DFT results

formula  system  method  remark  initial-state O 1s binding-energy shift (relative to its element's mean in the defect-free film) [eV]  initial-state O 1s binding-energy shift (relative to the same atom without the defect) [eV]
a-InGaZnO4 model prepared by cooling at 3 K/ps  O atom (bonded to 4 Zn; 3.04 Å from the defect) at interstitial H (charge -1; as H on metal; nearest metals Zn at 1.6 Å, Zn at 1.7 Å, Ga at 2.7 Å, In at 2.9 Å and In at 3.3 Å)  r2SCAN meta-GGA  not checked against measurements; a learned potential made the glass; usually not the lowest form at this charge; without the cell's charged background, about 0.2 eV higher per unit of positive charge; with the core hole its sign may differ  -0.19  0.18